Simulation summary

We ran r²SCAN with HSE06 band edges on Li replacing Hf in HfO2 [P42/nmc, tetragonal] (in the growth that favours it most, with chemical potentials relative to the elements of -2.84 eV for Li and -9.07 eV for Hf) (remark: not converged with the cell's size; not checked against measurements) and found that its defect formation energy ΔHD,q (q = +2, EF = EV) is 1.83 eV, its defect formation energy ΔHD,q (q = +1, EF = EV) is 2.59 eV, its defect formation energy ΔHD,q (q = 0, EF = EV) is 4.59 eV, its defect formation energy ΔHD,q (q = -1, EF = EV) is 5.57 eV, its defect formation energy ΔHD,q (q = -2, EF = EV) is 7.70 eV and its defect formation energy ΔHD,q (q = -3, EF = EV) is 8.71 eV.

When Si replacing Ga in GaAlSb2 [P-4m2, tetragonal] (an ordered alloy, in the growth that favours it most, with chemical potentials relative to the elements of 0 eV for Si and -0.41 eV for Ga) is calculated with r²SCAN+rVV10 with HSE06 band edges (remark: not checked against measurements), the defect formation energy ΔHD,q (q = +1, EF = EV) is 0.12 eV, the defect formation energy ΔHD,q (q = -1, EF = EV) is 2.76 eV and the defect formation energy at mid-gap is 0.67 eV.

When a Ru interstitial in Ga3AlP4 [P-43m, cubic] (an ordered alloy, with the pure elements as reservoirs) is calculated with HSE06 hybrid DFT (remark: a lower state may be missing; a hybrid suits this metal reservoir poorly; not checked against measurements), the defect formation energy ΔHD,q (q = -2, EF = EV) is 6.51 eV.

When C replacing As in Ga7AlAs8 [F-43m, cubic] (an ordered alloy, on the 16e site with 1 Al + 3 Ga neighbours at a mean 2.45 Å, in the growth that favours it most, with chemical potentials relative to the elements of 0 eV for C and -0.86 eV for As) is calculated with r²SCAN with HSE06 band edges (remark: not checked against measurements), the defect formation energy ΔHD,q (q = -1, EF = EV) is 2.11 eV and the defect formation energy at mid-gap is 1.37 eV.

When Sn replacing Se in MgZn7Se8 [F-43m, cubic] (an ordered alloy, on the 16e site with 4 Zn neighbours at a mean 2.47 Å, with the pure elements as reservoirs) is calculated with HSE06 hybrid DFT (remark: not checked against measurements), the defect formation energy ΔHD,q (q = -2, EF = EV) is 8.46 eV.

When Sb replacing Mg in MgZn3Se4 [P-43m, cubic] (an ordered alloy, in the growth that favours it most, with chemical potentials relative to the elements of 0 eV for Sb and -2.46 eV for Mg) is calculated with r²SCAN with HSE06 band edges (remark: an unsure finite-size correction; not checked against measurements), the defect formation energy ΔHD,q (q = +3, EF = EV) is -0.56 eV.

When N replacing Se in Zn4SeS3 [P-43m, cubic] (an ordered alloy, in the growth that favours it most, with chemical potentials relative to the elements of -1.03 eV for N and -1.7 eV for Se) is calculated with r²SCAN with HSE06 band edges (remark: not checked against measurements), the defect formation energy ΔHD,q (q = +2, EF = EV) is 3.16 eV, the defect formation energy ΔHD,q (q = +1, EF = EV) is 3.05 eV, the defect formation energy ΔHD,q (q = -1, EF = EV) is 3.08 eV and the defect formation energy at mid-gap is 1.57 eV.

We ran r²SCAN+rVV10 with HSE06 band edges on P replacing Se in antimonselite (Sb2Se3) (on the 4c site with 3 Sb neighbours at a mean 2.87 Å, in the growth that favours it most, with chemical potentials relative to the elements of 0 eV for P and -0.48 eV for Se) (remark: not checked against measurements) and found that its defect formation energy ΔHD,q (q = +1, EF = EV) is 0.23 eV, its defect formation energy ΔHD,q (q = -1, EF = EV) is 1.39 eV and its defect formation energy at mid-gap is 0.68 eV.

We ran r²SCAN with HSE06 band edges on interstitial Fe in InAlP2 [P-4m2] (in the growth that favours it most, with chemical potentials relative to the elements of -0.14 eV for Fe) (remark: a lower state may be missing; an unsure finite-size correction; not checked against measurements) and found that its defect formation energy ΔHD,q (q = +3, EF = EV) is 0.34 eV.

We ran r²SCAN with HSE06 band edges + a hydrogenic model with r²SCAN's band mass on Se on N's site in Ta3N5 [Cmcm] (on the 8f site with 3 Ta neighbours at a mean 2.01 Å, with chemical potentials relative to the elements of -0.68 eV for Se and -1.02 eV for N) (remark: not checked against measurements) and found that its defect formation energy ΔHD,q (q = 0, EF = EV) is 2.67 eV.

When Co replacing Zn in MgZnSe2 [P-4m2, tetragonal] (an ordered alloy, in the growth that favours it most, with chemical potentials relative to the elements of 0 eV for Co and -1.02 eV for Zn) is calculated with r²SCAN+rVV10 with HSE06 band edges (remark: the defect may not keep this charge in a larger cell; not checked against measurements), the defect formation energy ΔHD,q (q = +2, EF = EV) is 0.35 eV.

We ran r²SCAN with HSE06 band edges on Pd replacing Y in YAG (Y3Al5O12) [Ia-3d, cubic] (in the growth that favours it most, with chemical potentials relative to the elements of -0.09 eV for Pd and -8.43 eV for Y) (remark: an unsure finite-size correction; not checked against measurements) and found that its defect formation energy ΔHD,q (q = +3, EF = EV) is 0.16 eV and its defect formation energy ΔHD,q (q = -3, EF = EV) is 14.98 eV.

When a Ti interstitial in cubic ZnS (in the growth that favours it most, with chemical potentials relative to the elements of -1.35 eV for Ti) is calculated with r²SCAN with HSE06 band edges (remark: a lower state may be missing; the guest may have taken a host atom's site; not checked against measurements), the defect formation energy ΔHD,q (q = 0, EF = EV) is 4.61 eV.

When an Au interstitial in rhombohedral LiNbO3 [R3c, rhombohedral] (in the growth that favours it most, with chemical potentials relative to the elements of 0 eV for Au) is calculated with r²SCAN with HSE06 band edges (remark: a lower state may be missing; an unsure finite-size correction; the guest may have taken a host atom's site; not checked against measurements), the defect formation energy ΔHD,q (q = +5, EF = EV) is -7.75 eV.

We ran r²SCAN+rVV10 with HSE06 band edges on Bi replacing As in α-As2Te3 (on the 4i site with 3 Te neighbours at a mean 2.67 Å, in the growth that favours it most, with chemical potentials relative to the elements of -0.66 eV for Bi and 0 eV for As) (remark: not checked against measurements) and found that its defect formation energy ΔHD,q (q = 0, EF = EV) is 0.14 eV and its defect formation energy at mid-gap is 0.14 eV.

We ran HSE06 hybrid DFT on Au replacing Hf in HfZrO4 [P21, monoclinic] (an ordered alloy, with the pure elements as reservoirs) (remark: a hybrid suits this metal reservoir poorly; not checked against measurements) and found that its defect formation energy ΔHD,q (q = -3, EF = EV) is 20.91 eV.

We ran r²SCAN with HSE06 band edges on K replacing B in zinc-blende BP (in the growth that favours it most, with chemical potentials relative to the elements of -0.59 eV for K and -0.41 eV for B) (remark: not converged with the cell's size; an unsure finite-size correction; not checked against measurements) and found that its defect formation energy ΔHD,q (q = +3, EF = EV) is 8.98 eV.

When Ti replacing Cd in cubic CdTe (in the growth that favours it most, with chemical potentials relative to the elements of -0.69 eV for Ti and 0 eV for Cd) is calculated with r²SCAN+rVV10 with HSE06 band edges (remark: the defect may not keep this charge in a larger cell; not checked against measurements), the defect formation energy ΔHD,q (q = -1, EF = EV) is 3.44 eV.

When vanadium replacing Ga in CuAu-ordered GaAlAs2 (an ordered alloy, in the growth that favours it most, with chemical potentials relative to the elements of -1.33 eV for V and -0.9 eV for Ga) is calculated with r²SCAN with HSE06 band edges (remark: not checked against measurements), the defect formation energy ΔHD,q (q = +2, EF = EV) is 1.66 eV, the defect formation energy ΔHD,q (q = +1, EF = EV) is 1.27 eV, the defect formation energy ΔHD,q (q = 0, EF = EV) is 1.21 eV, the defect formation energy ΔHD,q (q = -1, EF = EV) is 2.78 eV, the defect formation energy ΔHD,q (q = -2, EF = EV) is 5.19 eV and the defect formation energy at mid-gap is 1.21 eV.

When Pt replacing Ga in zinc-blende GaSb [F-43m, cubic] (in the growth that favours it most, with chemical potentials relative to the elements of -1.32 eV for Pt and -0.28 eV for Ga) is calculated with r²SCAN+rVV10 with HSE06 band edges (remark: an unsure finite-size correction; not checked against measurements), the defect formation energy ΔHD,q (q = 0, EF = EV) is 2.31 eV, the defect formation energy ΔHD,q (q = -1, EF = EV) is 2.54 eV, the defect formation energy ΔHD,q (q = -2, EF = EV) is 3.32 eV and the defect formation energy at mid-gap is 2.10 eV.

We ran r²SCAN with HSE06 band edges on interstitial Ar in Zn2SnO4 [P4122] (in the growth that favours it most, with chemical potentials relative to the elements of 0 eV for Ar) (remark: a lower state may be missing; not checked against measurements) and found that its defect formation energy ΔHD,q (q = +1, EF = EV) is 4.34 eV, its defect formation energy ΔHD,q (q = 0, EF = EV) is 5.80 eV and its defect formation energy at mid-gap is 5.80 eV.

We ran r²SCAN with HSE06 band edges on Ir replacing Sr in orthorhombic SrBi2Ta2O9 [Cmc21, orthorhombic] (in the growth that favours it most, with chemical potentials relative to the elements of 0 eV for Ir and -5.83 eV for Sr) (remark: not checked against measurements) and found that its defect formation energy ΔHD,q (q = +3, EF = EV) is -2.01 eV, its defect formation energy ΔHD,q (q = +2, EF = EV) is -0.91 eV, its defect formation energy ΔHD,q (q = +1, EF = EV) is 0.72 eV, its defect formation energy ΔHD,q (q = 0, EF = EV) is 3.38 eV, its defect formation energy ΔHD,q (q = -1, EF = EV) is 5.87 eV and its defect formation energy at mid-gap is 2.61 eV.

When an Au interstitial in Al4Sb3As [P-43m, cubic] (an ordered alloy, in the growth that favours it most, with chemical potentials relative to the elements of -0.42 eV for Au) is calculated with r²SCAN+rVV10 with HSE06 band edges (remark: a lower state may be missing; the defect may not keep this charge in a larger cell; not checked against measurements), the defect formation energy ΔHD,q (q = +2, EF = EV) is 1.79 eV.

When Ca replacing Ce in ceria (CeO2) [Fm-3m, cubic] (in the growth that favours it most, with chemical potentials relative to the elements of -5.31 eV for Ca and -8.97 eV for Ce) is calculated with r²SCAN with HSE06 band edges (remark: not checked against measurements), the defect formation energy ΔHD,q (q = +1, EF = EV) is 1.57 eV, the defect formation energy ΔHD,q (q = 0, EF = EV) is 2.66 eV, the defect formation energy ΔHD,q (q = -2, EF = EV) is 4.76 eV and the defect formation energy at mid-gap is 1.13 eV.

When Er replacing W in WO3 [P21/c, monoclinic] (in the growth that favours it most, with chemical potentials relative to the elements of -8.67 eV for Er and -5.96 eV for W) is calculated with r²SCAN with HSE06 band edges (remark: the guest's 4f shell is frozen; not checked against measurements), the defect formation energy ΔHD,q (q = +1, EF = EV) is 4.42 eV, the defect formation energy ΔHD,q (q = 0, EF = EV) is 5.40 eV, the defect formation energy ΔHD,q (q = -3, EF = EV) is 9.62 eV and the defect formation energy at mid-gap is 4.97 eV.

We ran r²SCAN with HSE06 band edges on Zn replacing Dy in cubic Dy2O3 (on the 8a site with 6 O neighbours at a mean 2.28 Å, in the growth that favours it most, with chemical potentials relative to the elements of -2.18 eV for Zn and -7.83 eV for Dy) (remark: a lower state may be missing; the guest's 4f shell is frozen; not checked against measurements) and found that its defect formation energy ΔHD,q (q = -1, EF = EV) is 3.92 eV, its defect formation energy ΔHD,q (q = -3, EF = EV) is 14.70 eV and its defect formation energy at mid-gap is 1.19 eV.

We ran HSE06 hybrid DFT on a Mn interstitial in ZnTe [F-43m, cubic] (with the pure elements as reservoirs) (remark: a lower state may be missing; a hybrid suits this metal reservoir poorly; not checked against measurements) and found that its defect formation energy ΔHD,q (q = +2, EF = EV) is -1.01 eV.

When a Ni interstitial in Al8SbAs7 [F-43m, cubic] (an ordered alloy, in the growth that favours it most, with chemical potentials relative to the elements of -0.8 eV for Ni) is calculated with r²SCAN with HSE06 band edges (remark: a lower state may be missing; not checked against measurements), the defect formation energy ΔHD,q (q = +2, EF = EV) is 1.72 eV, the defect formation energy ΔHD,q (q = +1, EF = EV) is 1.55 eV, the defect formation energy ΔHD,q (q = 0, EF = EV) is 2.05 eV, the defect formation energy ΔHD,q (q = -2, EF = EV) is 5.79 eV and the defect formation energy at mid-gap is 2.05 eV.

When Si replacing Bi in paraguanajuatite (Bi2Se3) (in the growth that favours it most, with chemical potentials relative to the elements of -0.19 eV for Si and 0 eV for Bi) is calculated with r²SCAN+rVV10 with HSE06 band edges (remark: not checked against measurements), the defect formation energy ΔHD,q (q = +1, EF = EV) is 0.44 eV, the defect formation energy ΔHD,q (q = -1, EF = EV) is 2.06 eV and the defect formation energy at mid-gap is 0.85 eV.

When Be on In's site in InAl3P4 [P-43m] (an ordered alloy, in the growth that favours it most, with chemical potentials relative to the elements of -0.23 eV for Be and -0.27 eV for In) is calculated with r²SCAN with HSE06 band edges + a hydrogenic model with r²SCAN's band mass (remark: not checked against measurements), the defect formation energy ΔHD,q (q = 0, EF = EV) is 1.36 eV.

When a Mo interstitial in cubic Sc2O3 (in the growth that favours it most, with chemical potentials relative to the elements of 0 eV for Mo) is calculated with r²SCAN with HSE06 band edges (remark: a lower state may be missing; not checked against measurements), the defect formation energy ΔHD,q (q = +2, EF = EV) is -1.89 eV, the defect formation energy ΔHD,q (q = +1, EF = EV) is 0.99 eV and the defect formation energy ΔHD,q (q = 0, EF = EV) is 5.10 eV.

When Ge replacing S in stibnite Sb2S3 (on the 4c site with 3 Sb neighbours at a mean 2.75 Å, in the growth that favours it most, with chemical potentials relative to the elements of -0.14 eV for Ge and -0.53 eV for S) is calculated with r²SCAN+rVV10 with HSE06 band edges (remark: not checked against measurements), the defect formation energy ΔHD,q (q = -2, EF = EV) is 3.81 eV and the defect formation energy at mid-gap is 1.26 eV.